Calculations on rhodium aluminide (Pm-3m) (in tension along [100], other stresses relaxed) with PBEsol (remark: past the first instability in r2SCAN) yield a tensile Cauchy stress σ at a strain of 27.5% of 27.4 GPa, a tensile Cauchy stress σ at a strain of 30% of 29.5 GPa, a tensile Cauchy stress σ at a strain of 32.5% of 31.7 GPa, a tensile Cauchy stress σ at a strain of 35% of 33.9 GPa, a tensile Cauchy stress σ at a strain of 37.5% of 36.0 GPa and a tensile Cauchy stress σ at a strain of 40% of 38.0 GPa.
Calculations on palladium silicide (P-62m) (Fe2P-type structure, in tension along [2-1-10], other stresses relaxed) with PBEsol yield a tensile Cauchy stress σ at a strain of 12.5% of 6.94 GPa, a tensile Cauchy stress σ at a strain of 15% of 6.82 GPa and a tensile Cauchy stress σ at a strain of 17.5% of 6.69 GPa.
With r2SCAN, we obtain for NbC (Fm-3m) (in tension along [111], other stresses relaxed) a tensile Cauchy stress σ at a strain of 1% of 4.55 GPa, a tensile Cauchy stress σ at a strain of 2.5% of 11.3 GPa, a tensile Cauchy stress σ at a strain of 5% of 22.2 GPa, a tensile Cauchy stress σ at a strain of 7.5% of 32.2 GPa and a tensile Cauchy stress σ at a strain of 10% of 41.6 GPa.
Calculations on zirconium carbide (Fm-3m) (in tension along [111], other stresses relaxed) with PBEsol (remark: past the first instability in r2SCAN) yield a tensile Cauchy stress σ at a strain of 32.5% of 77.7 GPa, a tensile Cauchy stress σ at a strain of 35% of 78.3 GPa, a tensile Cauchy stress σ at a strain of 37.5% of 77.5 GPa and a tensile Cauchy stress σ at a strain of 40% of 74.7 GPa.
With RPBE, we obtain for germanium telluride (R3m) (polar rhombohedral structure, in uniaxial strain normal to (11-20), lateral lattice held) (remark: past the first instability in r2SCAN) a tensile Cauchy stress σ at a strain of 6% of 3.57 GPa, a tensile Cauchy stress σ at a strain of 9% of 4.82 GPa, a tensile Cauchy stress σ at a strain of 12% of 5.74 GPa, a tensile Cauchy stress σ at a strain of 15% of 6.40 GPa, a tensile Cauchy stress σ at a strain of 18% of 6.84 GPa and a tensile Cauchy stress σ at a strain of 21% of 7.08 GPa.
With PBEsol, we obtain for cadmium telluride (F-43m) (in uniaxial strain normal to (100), lateral lattice held) a tensile Cauchy stress σ at a strain of 1.2% of 0.63 GPa, a tensile Cauchy stress σ at a strain of 3% of 1.53 GPa, a tensile Cauchy stress σ at a strain of 6% of 2.94 GPa, a tensile Cauchy stress σ at a strain of 9% of 4.23 GPa, a tensile Cauchy stress σ at a strain of 12% of 5.40 GPa and a tensile Cauchy stress σ at a strain of 15% of 6.46 GPa.
Calculations on silica (P42/mnm) (rutile-type structure, in tension along [110], other stresses relaxed) with PBEsol (remark: past the first instability in r2SCAN) yield a tensile Cauchy stress σ at a strain of 20% of 32.8 GPa.
With PBEsol, we obtain for ordered C-for-Al substitution (1 per 8 Al sites) in aluminum nitride (P63mc) (wurtzite structure, neutral Al7CN8 cell of symmetry Cm, in tension along [0001], other stresses relaxed) (remark: the cell distorts with no load, and only one orientation of that was followed) a tensile Cauchy stress σ at a strain of 1% of 2.81 GPa, a tensile Cauchy stress σ at a strain of 2.5% of 7.24 GPa, a tensile Cauchy stress σ at a strain of 5% of 14.8 GPa, a tensile Cauchy stress σ at a strain of 7.5% of 22.0 GPa, a tensile Cauchy stress σ at a strain of 8.8% of 25.0 GPa and a tensile Cauchy stress σ at a strain of 10% of 27.5 GPa.
Calculations on strontium fluoride (Fm-3m) (fluorite-type structure, in tension along [100], other stresses relaxed) with r2SCAN (remark: past the first instability in r2SCAN) yield a tensile Cauchy stress σ at a strain of 32.5% of 29.8 GPa, a tensile Cauchy stress σ at a strain of 35% of 31.2 GPa, a tensile Cauchy stress σ at a strain of 37.5% of 32.3 GPa, a tensile Cauchy stress σ at a strain of 40% of 33.2 GPa, a tensile Cauchy stress σ at a strain of 42.5% of 34.0 GPa and a tensile Cauchy stress σ at a strain of 45% of 34.5 GPa.
Calculations on barium fluoride (Fm-3m) (fluorite-type structure, in tension along [110], other stresses relaxed) with PBEsol yield a tensile Cauchy stress σ at a strain of 15% of 7.62 GPa.
With PBEsol, we obtain for cobalt (P63/mmc) (in uniaxial strain normal to (11-20), lateral lattice held) (remark: past the first instability in PBEsol) a tensile Cauchy stress σ at a strain of 48% of 34.5 GPa, a tensile Cauchy stress σ at a strain of 49.5% of 34.6 GPa, a tensile Cauchy stress σ at a strain of 50.2% of 34.7 GPa, a tensile Cauchy stress σ at a strain of 51% of 34.6 GPa, a tensile Cauchy stress σ at a strain of 54% of 34.7 GPa and a tensile Cauchy stress σ at a strain of 57% of 34.5 GPa.
With RPBE, we obtain for ordered Zr-for-Ru substitution (1 per 16 Ru sites) in ruthenium (P63/mmc) (neutral Ru15Zr cell of symmetry P-6m2, in tension along [0001], other stresses relaxed) a tensile Cauchy stress σ at a strain of 1% of 4.34 GPa, a tensile Cauchy stress σ at a strain of 2.5% of 10.4 GPa, a tensile Cauchy stress σ at a strain of 5% of 18.9 GPa, a tensile Cauchy stress σ at a strain of 7.5% of 25.6 GPa, a tensile Cauchy stress σ at a strain of 10% of 29.0 GPa and a tensile Cauchy stress σ at a strain of 12.5% of 29.6 GPa.
Calculations on titanium aluminide (P4/mmm) (L10 structure, in uniaxial strain normal to (100), lateral lattice held) with PBEsol (remark: past the first instability in r2SCAN) yield a tensile Cauchy stress σ at a strain of 21% of 23.3 GPa, a tensile Cauchy stress σ at a strain of 24% of 24.1 GPa, a tensile Cauchy stress σ at a strain of 27% of 24.4 GPa, a tensile Cauchy stress σ at a strain of 30% of 24.3 GPa, a tensile Cauchy stress σ at a strain of 33% of 24.0 GPa and a tensile Cauchy stress σ at a strain of 36% of 23.5 GPa.
Calculations on tungsten carbide (P-6m2) (WC-type structure, under a constant hydrostatic pressure of 4 GPa, in tension along [2-1-10], other stresses relaxed, stress and strain counted from the hydrostatic state) with RPBE yield a tensile Cauchy stress σ at a strain of 1% of 5.85 GPa, a tensile Cauchy stress σ at a strain of 2.5% of 14.0 GPa, a tensile Cauchy stress σ at a strain of 5% of 25.7 GPa, a tensile Cauchy stress σ at a strain of 7.5% of 35.8 GPa, a tensile Cauchy stress σ at a strain of 10% of 44.2 GPa and a tensile Cauchy stress σ at a strain of 12.5% of 50.7 GPa.
With RPBE, we obtain for ordered Ir-for-Cu substitution (1 per 16 Cu sites) in copper (Fm-3m) (neutral Cu15Ir cell of symmetry Im-3m, in tension along [110], other stresses relaxed) a tensile Cauchy stress σ at a strain of 1% of 1.25 GPa, a tensile Cauchy stress σ at a strain of 2.5% of 2.72 GPa, a tensile Cauchy stress σ at a strain of 5% of 4.29 GPa, a tensile Cauchy stress σ at a strain of 6.2% of 4.67 GPa, a tensile Cauchy stress σ at a strain of 7.5% of 4.81 GPa and a tensile Cauchy stress σ at a strain of 8.8% of 4.68 GPa.
With r2SCAN, we obtain for scandium trialuminide (Pm-3m) (L12 structure, in tension along [221], other stresses relaxed) a tensile Cauchy stress σ at a strain of 15% of 12.3 GPa, a tensile Cauchy stress σ at a strain of 17.5% of 12.6 GPa, a tensile Cauchy stress σ at a strain of 20% of 12.5 GPa and a tensile Cauchy stress σ at a strain of 22.5% of 3.96 GPa.